With GFN1-xTB (tight binding), we obtain for Al2PAs in P-4m2 (-1% biaxial strain in the (110) plane) an energy difference ΔE with respect to the unstrained lattice of 1.242 meV/atom and a half-trace of the in-plane stress tensor (compression negative) of -0.941 GPa.
Calculations on ordered Zn$_{0.5}$Hg$_{0.5}$O in C2/c, #15 (-3% biaxial strain in the (001) plane) with r2SCAN yield an energy difference ΔE with respect to the unstrained lattice of 8.979 meV/atom and a half-trace of the in-plane stress tensor (compression negative) of -3.461 GPa.
Calculations on Cs$_{2}$SeI$_{4}$ in I4/mmm, #139 (+2.4% biaxial strain in the (001) plane) with CHGNet 0.3.0+D3(BJ) (machine-learned potential) yield an energy difference ΔE with respect to the unstrained lattice of 1.517 meV/atom and a half-trace of the in-plane stress tensor (compression negative) of 0.210 GPa.
Calculations on Y$_{2}$CN$_{2}$O$_{2}$ in P6$_{3}$/mmc, #194 (+2.25% uniaxial strain along [0001], other dimensions held) with PET-OMat-S (machine-learned potential) yield an energy difference ΔE with respect to the unstrained lattice of 4.909 meV/atom and a stress along the uniaxial loading direction (positive for tension) of 4.868 GPa.
Calculations on Zr2Ir in I4/mcm (+3% shear strain between [100] and [001]) with PET-OMat-S (machine-learned potential) yield an energy difference ΔE with respect to the unstrained lattice of 2.309 meV/atom and a shear stress τ of 1.240 GPa.
Calculations on KRhSe$_{2}$ in R3m, #160 (-1.5% biaxial strain in the (0001) plane) with rev-vdW-DF2 yield an energy difference ΔE with respect to the unstrained lattice of 4.041 meV/atom and a half-trace of the in-plane stress tensor (compression negative) of -1.888 GPa.
Calculations on KNbO3 in Amm2 (+2.25% shear strain between [001] and [100]) with PET-MAD-S 1.6 (machine-learned potential) yield an energy difference ΔE with respect to the unstrained lattice of 1.226 meV/atom and a shear stress τ of 1.572 GPa.
Calculations on alpha-Zn$_{2}$V$_{2}$O$_{7}$ in C2/c, #15 (+3% biaxial strain in the (001) plane, other dimensions held) with PBEsol yield an energy difference ΔE with respect to the unstrained lattice of 11.12 meV/atom and a half-trace of the in-plane stress tensor (compression negative) of 4.432 GPa.
With r2SCAN, we obtain for Al5Sb3As2 in Cm (+0.75% biaxial strain in the (001) plane) an energy difference ΔE with respect to the unstrained lattice of 1.060 meV/atom and a half-trace of the in-plane stress tensor (compression negative) of 0.842 GPa.
Calculations on 2H delafossite AgAlO$_{2}$ (+2% biaxial strain in the (0001) plane, other dimensions held) with r2SCAN yield an energy difference ΔE with respect to the unstrained lattice of 10.21 meV/atom and a half-trace of the in-plane stress tensor (compression negative) of 7.445 GPa.
With MACE-MPA-0 (machine-learned potential), we obtain for Cs$_{4}$TlBr$_{5}$ in I4, #79 (-0.5% biaxial strain in the (001) plane) an energy difference ΔE with respect to the unstrained lattice of 0.193 meV/atom and a half-trace of the in-plane stress tensor (compression negative) of -0.132 GPa.
Calculations on delafossite CuInO$_{2}$ in R-3m, #166 (+2.4% shear strain between [0001] and [1-100]) with r2SCAN+D4+SOC yield an energy difference ΔE with respect to the unstrained lattice of 0.439 meV/atom and a shear stress τ of 0.431 GPa.
With PBEsol, we obtain for cubic Sr$_{2}$Si in Fm-3m, #225 (+1.6% biaxial strain in the (001) plane) an energy difference ΔE with respect to the unstrained lattice of 3.607 meV/atom and a half-trace of the in-plane stress tensor (compression negative) of 1.172 GPa.
With r2SCAN+D3(BJ), we obtain for GaBNAs in P-6m2, #187 (-1% biaxial strain in the (0001) plane) an energy difference ΔE with respect to the unstrained lattice of 5.941 meV/atom and a half-trace of the in-plane stress tensor (compression negative) of -5.821 GPa.
Calculations on ZrMoS$_{4}$ in Pm, #6 (+1.5% biaxial strain in the (001) plane) with GFN1-xTB (tight binding) (remark: doubtful: it relaxed to a cell whose proportions differ from the given one's by over 8%) yield an energy difference ΔE with respect to the unstrained lattice of 4.537 meV/atom and a half-trace of the in-plane stress tensor (compression negative) of 2.403 GPa.
Calculations on trigonal Se in P3121 (-3% biaxial strain in the (10-10) plane) with rev-vdW-DF2 yield an energy difference ΔE with respect to the unstrained lattice of 8.587 meV/atom and a half-trace of the in-plane stress tensor (compression negative) of -1.724 GPa.